First-principles data

With PBEsol, we obtain for a periodically ordered alloy containing 1 Pd_Ru per 16 Ru lattice sites in Ru (ruthenium metal) in P63/mmc (neutral Ru15Pd cell of symmetry P-6m2) a lattice constant a_avg expressed for the parent unit cell of 2.695 Å and an average lattice parameter c referred to the host unit cell of 4.259 Å.
Calculations on a periodically ordered alloy containing 1 Ru_W per 16 W lattice sites in W (tungsten) in Im-3m (neutral W15Ru cell of symmetry Pm-3m) with r²SCAN yield a lattice constant a_avg expressed for the parent unit cell of 3.158 Å.